Simulation summary

According to r²SCAN, tetragonal magnesium gallium selenide (MgGa2Se4) (P-42m) has a volume of 25.4 Å³/atom.
At the optPBE-vdW level, tetragonal tantalum manganese phosphide (TaMn2P2) (I4/mmm) (on the lattice of ZrMn2P2) shows a density of states within about 0.2 eV of the Fermi level of 1.028 states/eV per atom.